{"formula": "rhombohedral CoGeF₆", "sg": "R3̄", "xc": "r2SCAN+U", "K_0 [GPa]": 36}
{"formula": "ZrRuP", "sg": "Pnma", "xc": "r2SCAN meta-GGA", "K_0 [GPa]": 221}